Calculated properties

| compound | symmetry | theory | hole conductivity effective mass (directional harmonic mean) [m_e] |
|---|---|---|---|
| monoclinic Mg2CdZnS4 | Cm | vdW-DF-cx | 0.478 |